First-principles data

GGA-PBEsol predicts that AgScGeO4 (I-4, No. 82) has a θ_D from the mean sound velocity of 231.3 K.

GGA-PBEsol predicts that Cu3VS2Te2 (Cmm2, No. 35) has a θ_D from the mean sound velocity of 251.9 K and a directionally averaged hole effective mass (harmonic mean) of 0.393 mₑ.

LDA gives CsKRbLaI6 (R3) a θ_D from the mean sound velocity of 73.54 K.

r²SCAN gives IrPt (P4/nmm, No. 129) a θ_D from the mean sound velocity of 333.3 K.

GGA-PBEsol predicts that RbNaZnO2 (C2/m, No. 12) has a θ_D from the mean sound velocity of 334.4 K.

GGA-PBEsol gives CsMgAuS2 (Cmme, No. 67) a θ_D from the mean sound velocity of 158.8 K.

r²SCAN predicts that Lu3GeSe2 (Immm, No. 71) has a θ_D from the mean sound velocity of 286.0 K.

GGA-PBEsol gives SrSn3O4 (P-62c) a θ_D from the mean sound velocity of 244.8 K.